| crystal | system | theory | remark | longest Rh-P bond length within the adsorbate [Å] | longest F-P bond length within the adsorbate [Å] | Rh-H bond length within the adsorbate [Å] |
|---|---|---|---|---|---|---|
| RhH(PF3)4 adsorbed on O-precovered Rh(111) with 7.6 O atoms per nm² | 1.57 nm² cell | rev-vdW-DF2 | an adsorbed state may be short-lived; it may split as it lands; the layer has a lower arrangement that the search missed; the search may have missed a lower arrangement of the layer | 2.25 | 1.58 | 1.60 |